PET-OMAD-S (machine-learned potential) run on Ag₂InAu₂Sb [#115] finished: Voigt–Reuss–Hill shear modulus = 7.48 GPa, Young's modulus (Voigt–Reuss–Hill average) = 21.81 GPa, elastic stiffness constant C11 = 90.36 GPa, elastic stiffness constant C12 = 82.25 GPa, elastic stiffness constant C13 = 80.89 GPa, elastic stiffness constant C33 = 102.0 GPa
hybrid DFT (HSE06) run on ScSr₂O₄ [#139] finished: Voigt–Reuss–Hill shear modulus = 53.22 GPa, Young's modulus (Voigt–Reuss–Hill average) = 137.4 GPa, elastic stiffness constant C11 = 199.8 GPa, elastic stiffness constant C12 = 55.36 GPa, elastic stiffness constant C13 = 61.46 GPa, elastic stiffness constant C33 = 231.8 GPa
DFT-PBEsol run on InAlNa₂H₈ [#38] finished: Voigt–Reuss–Hill shear modulus = 6.69 GPa, Young's modulus (Voigt–Reuss–Hill average) = 17.36 GPa, highest Gamma-point phonon wavenumber of the calculated cell = 1766 1/cm, energy relative to the composition-weighted average of NaInH₄ and NaAlH₄ in their Cmcm forms = 2.089 meV per atom, Poisson's ratio (Voigt–Reuss–Hill average) = 0.297, isotropic aggregate VP = 3.425 km/s
PET-OMAD-S (machine-learned potential) run on GaPd₂AgSr [#119] finished: Voigt–Reuss–Hill shear modulus = 17.57 GPa, Young's modulus (Voigt–Reuss–Hill average) = 49.17 GPa, elastic stiffness constant C11 = 96.31 GPa, elastic stiffness constant C12 = 60.41 GPa, elastic stiffness constant C13 = 79.74 GPa, elastic stiffness constant C33 = 125.5 GPa
DFT-PBEsol run on Hg₃SSeTe [#156] finished: Voigt–Reuss–Hill shear modulus = 13.75 GPa, Young's modulus (Voigt–Reuss–Hill average) = 37.73 GPa, elastic stiffness constant C11 = 71.77 GPa, elastic stiffness constant C12 = 38.95 GPa, elastic stiffness constant C13 = 34.84 GPa, elastic stiffness constant C33 = 80.49 GPa
DFT (LDA) run on Sc₂Te₃ (scandium(III) telluride) [#167] finished: Voigt–Reuss–Hill shear modulus = 26.34 GPa, Young's modulus (Voigt–Reuss–Hill average) = 68.25 GPa, elastic stiffness constant C11 = 81.20 GPa, elastic stiffness constant C12 = 35.24 GPa, elastic stiffness constant C13 = 44.66 GPa, elastic stiffness constant C33 = 92.92 GPa
MACE-MPA-0 (machine-learned potential) run on Ga₄Ta₂Zr [#139] finished: Voigt–Reuss–Hill shear modulus = 66.89 GPa, Young's modulus (Voigt–Reuss–Hill average) = 173.6 GPa, elastic stiffness constant C11 = 228.4 GPa, elastic stiffness constant C12 = 120.3 GPa, elastic stiffness constant C13 = 84.59 GPa, elastic stiffness constant C33 = 250.3 GPa
DFT-PBEsol run on stannite SnAg₂ZnTe₄ finished: Voigt–Reuss–Hill shear modulus = 14.75 GPa, Young's modulus (Voigt–Reuss–Hill average) = 40.04 GPa, elastic stiffness constant C11 = 58.03 GPa, elastic stiffness constant C12 = 39.90 GPa, elastic stiffness constant C13 = 41.01 GPa, elastic stiffness constant C33 = 60.48 GPa